First-principles data

crystal	symmetry	theory	result
BiGeTe3	P-31m	r2SCAN	lowest E_f (antisite pair) 1.60 eV
Zr4O	Pm-3m	r2SCAN	magnetic moment 0.00 μB per atom